Calculated properties

According to HSE06-D3(BJ)//r2SCAN+rVV10, the reaction Si-H* + Al(OMe)3 → Si-Al(OMe)2* + MeOH (ligand exchange on a hydrogen-ended surface) on H:Si(100)-2×1 with both atoms of every dimer singly terminated (1.18 nm² supercell) (remark: not checked against measurements) has an intrinsic activation energy (adsorbed state to transition state) of 0.90 eV, a transition-state energy relative to the separated reactants of 0.21 eV, a reverse activation energy relative to the adsorbed products of 1.00 eV and an overall barrier height including desorption, max(Ej − Ei) over all states i and later states j of 1.17 eV. At the r2SCAN ΔSCF on r2SCAN+rVV10 geometries level, an O atom (in Cl2HOSi; bonded to H and Si; donating an H bond to O) of the adsorbed product of the step O-SiCl3* + H2O → O-SiCl2(OH)* + HCl (earlier: SiCl4 binds at O-H and loses Cl as HCl) on amorphous InGaZnO4 with 6.9 OH groups/nm² (surface concentration Γ = 0.86 nm⁻²) (remark: its lab check passed, but had no case like this; one small patch, and a learned potential made the glass; the surface is metastable, as it has a lower form; the product may have lower forms) shows an EB(O 1s) (adsorbate-free surface E_vac = 0, calibrated to one experimental line) of 536.84 eV, an O 1s chemical shift referenced to the substrate's own O 1s line of 2.30 eV, an initial-state contribution to the O 1s core-level shift relative to the substrate peak of 0.35 eV and a core-hole screening contribution to the O 1s BE shift relative to the substrate signal of 1.95 eV. At the optB88-vdW//rev-vdW-DF2 level, the reaction Zn(C2H5)2* → Zn(C2H5)* + C2H5* on Mo(110) precovered with 2.3 (Cp) per nm² (1.75 nm² cell) (remark: the same calculation in rev-vdW-DF2 missed its lab check on clean surfaces' barriers; no saddle was found on the path; the clean surface's cell may differ in width) shows a difference in the proposed energy profile's maximum, precovered minus clean surface, with the gas phase as energy zero of 0.19 eV. At the r2SCAN on r2SCAN+rVV10 geometries level, a Si atom (bonded to 4 Cl, and to 2 N of the surface) of intact adsorbed SiCl4 on AlN (10-10) face with all top aluminum sites singly occupied by NH2 and all top nitrogen sites singly occupied by hydrogen (surface concentration Γ = 1.08 nm⁻²) shows a Q_Bader of Si (ground state) of 2.90 e, a QTAIM charge of Si in the presence of the core hole, including the hole's charge of 2.19 e and an adsorbate's uptake of Bader electrons in response to core ionisation (overstates the charge transfer) of 0.51. According to HSE06, the Ca-F pair (CaAl–FO) in corundum (Al2O3) (global-minimum configuration found for each charge state) (remark: not checked against measurements) has a trap level Et − Ev (0/-2) of 7.67 eV, a dε(0/-2)/dP, referenced to the VBM of 17 meV/GPa and a ∂(E_CBM − ε(0/-2))/∂P of 34 meV/GPa. According to RPBE on rescaled rev-vdW-DF2 geometries, subsurface H interstitial in W(110) (H adlayer at 10.5 at./nm² (6 at./cell), most weakly held atom buried at its energetically preferred site no more than 2.15 Å down, rest of the layer still on the surface) (remark: the same calculation in rev-vdW-DF2 missed its lab check on pure metals) has an energy referenced to hydrogen adsorbed on the surface of 1.32 eV. According to rev-vdW-DF2, SiH3Cl* dissociation to SiH3* and Cl* on the Co/Si-terminated CoSi(100) surface at a preadsorbed PF3 coverage of 4.3 nm⁻² (surface cell area 1.17 nm²) (remark: this method missed its lab check on clean surfaces' barriers; it may split as it lands) has an activation energy from the adsorbed reactant of 0.73 eV. At the LDA level, a two-layer WSSe stack with atomic planes Se, W, S, S, W, Se from bottom to top, under interlayer sliding from AbA BcB into AbA CaC stacking (under 4 GPa of vertical compressive stress, atomic planes lettered upward, capitals mark anions) (remark: not checked against measurements) shows a monolayer 2D elastic constant C11 of 145.8 N/m and a monolayer 2D elastic constant C12 of 27.4 N/m. At the HSE06 level, Re on Ga's site in wurtzite GaN (space group P63mc) (charge +3, spin 1/2, about Cs symmetry, nucleus: Ga with 4 N at 1.91 to 2.09 Å, 3.29 Å from the atom with the most spin) (remark: the isotropic part lacks core polarization) shows an A_iso(⁶⁹Ga) of 6.23 MHz and an anisotropic part (A∥ − a_iso)/2 of the ⁶⁹Ga hyperfine interaction of 0.51 MHz. According to RPBE//rev-vdW-DF2, the surface reaction HCHO(ads) → HCO(ads) + H(ads) on Cp-covered Ir(111) (1.9 Cp nm⁻²) (surface cell area 1.61 nm²) (remark: the layer has a lower arrangement that the search missed; the saddle is mainly another motion than the bond's breaking; the clean surface's cell may differ in width; the clean surface's value is doubtful) has a transition-state energy relative to that on the clean surface, both referenced to the gas phase of 0.07 eV. At the LAK on r2SCAN geometries level, an O atom (of a hydroxyl; neighbours Zn at 2.01 Å (which has 4 O), In at 2.21 Å (5 O), Zn at 2.23 Å (4 O); H at 0.971 Å; 0.97 Å from the defect) at interstitial H (charge +1; as a hydroxyl; nearest metals Zn at 2.4 Å, In at 2.5 Å, Zn at 2.6 Å, Ga at 2.8 Å and Zn at 3.5 Å) in amorphous indium gallium zinc oxide with an atomic ratio of In:Ga:Zn = 1:3:2 (remark: such values missed their lab check; a learned potential made the glass) shows a C_Q(¹⁷O) of -6.00 MHz and a ηQ of 0.10. According to rev-vdW-DF2, the band of the Y-O stretch of OH bonded to Y (one mode per cell) at the reacting site before the step Y-O-H* + HfCl4 → Y-O-HfCl3* + HCl (earlier: YCp3 binds at O-H and loses Cp as CpH, then H2O replaces the grafted group's Cp with OH, releasing CpH (twice)) on α-cristobalite SiO2(101) with 4.9 single silanols per nm² (1.6 nm² cell) (remark: one OH had gained or lost an atom beforehand, which the equation doesn't show) has an average bond length for the stretching mode of 2.035 Å. At the HSE06 on r2SCAN geometries level, an O atom (bonded to 3 In and 1 Zn at 1.95 to 2.33 Å) in amorphous In-Ga-Zn oxide (In:Ga:Zn = 1:2:1) (defect-free, quenched sample 6) (remark: such values missed their lab check; a learned potential made the glass) shows a C_Q(¹⁷O) of 3.07 MHz. According to ωB97M-V//ωB97X-D3(BJ), gaseous Nb(SiMe3)Cl4 (name: tetrachloro(trimethylsilyl)niobium) has a r_rms of the orbital vacated on vertical ionisation of 2.0 Å. At the rev-vdW-DF2 level, the band of the bend of OH bonded to two Hf (the 2nd highest in wavenumber of 6 such; one mode per cell) at the reacting site after the step O-H* + TaCl5 → O-TaCl4* + HCl on hydroxylated (-111) surface of monoclinic HfO2 with 2.3 terminal OH/nm² and 2.3 bridging OH/nm² (cell area 1.3 nm²) (remark: such values missed their lab check in r2SCAN+rVV10; the product may have lower forms) shows a harm. freq. of 1018 cm^-1. According to LAK on r2SCAN geometries, an O atom (neighbours Ga at 1.80 Å (which has 3 O), Ga at 1.89 Å (4 O); 1.94 Å from the defect) at an O vacancy with one H 3.7 Å away (charge 0; as H on metal; the missing O was bonded to 3 Ga; the metals nearest to the vacant site are Ga at 1.8 Å, Ga at 1.9 Å, In at 2.7 Å, Ga at 2.9 Å and Ga at 3.8 Å) in amorphous In-Ga-O with In:Ga = 1:2 (remark: not checked against measurements; a learned potential made the glass; this form is never the stable one in HSE06) has a ¹⁷O isotropic hyperfine coupling constant of -97.0 MHz, a principal value of A(¹⁷O) with the smallest magnitude of -86.0 MHz, an oxygen-17 principal hyperfine parameter A of intermediate magnitude of -88.0 MHz and a ¹⁷O hyperfine principal value (largest in magnitude) of -118 MHz.